DFT results

Crystal  Symmetry  System  expt.  Method  Remark  Result
rock-salt yttrium monosulfide  Fm-3m, no. 225  at 6 GPa  YS (Fm-3m) at ambient pressure: melting point = 2060 °C  PBEsol  -  density of electronic states g(E) within roughly 0.2 eV on either side of the Fermi level 0.410 states/eV per atom; average vF 9.507 10⁵ m/s; melting point 3178 K
Hf2Zr3Al  R32, no. 155  -  -  LAK  -  density of electronic states g(E) within roughly 0.2 eV on either side of the Fermi level 0.677 states/eV per atom
CuIn  R-3m, no. 166  at 5 GPa  -  PBEsol  -  density of electronic states g(E) within roughly 0.2 eV on either side of the Fermi level 0.344 states/eV per atom; average vF 11.92 10⁵ m/s
PbBiGaTe4  I-4m2, no. 119  -  -  r2SCAN  doubtful  density of electronic states g(E) within roughly 0.2 eV on either side of the Fermi level 0.276 states/eV per atom
ScTaH2  Pmmm, no. 47  -  -  PBEsol  -  density of electronic states g(E) within roughly 0.2 eV on either side of the Fermi level 0.379 states/eV per atom
Nb2SSe3  -  sheet  -  PBE  -  density of electronic states g(E) within roughly 0.2 eV on either side of the Fermi level 0.828 states/eV per atom
KBiNb2O6  P4/mmm  at 10 GPa  -  PBE  -  density of electronic states g(E) within roughly 0.2 eV on either side of the Fermi level 0.402 states/eV per atom
Ta2NbN3  P-62m, no. 189  -  -  PBE+rVV10L  -  density of electronic states g(E) within roughly 0.2 eV on either side of the Fermi level 0.126 states/eV per atom
κ-Co3AlC  -  +4.5% shear strain between [110] and [001]  -  PBEsol  doubtful  density of electronic states g(E) within roughly 0.2 eV on either side of the Fermi level 0.503 states/eV per atom
AuAg  P-6m2, no. 187  -  -  WC  doubtful  density of electronic states g(E) within roughly 0.2 eV on either side of the Fermi level 0.292 states/eV per atom
NiZnInSb  P3m1, no. 156  -  -  WC  -  density of electronic states g(E) within roughly 0.2 eV on either side of the Fermi level 0.398 states/eV per atom; average vF 7.660 10⁵ m/s
ordered Hf0.6Ti0.4N  C2/m, no. 12  +1.5% biaxial strain in the (100) plane  -  RPBE  -  density of electronic states g(E) within roughly 0.2 eV on either side of the Fermi level 0.395 states/eV per atom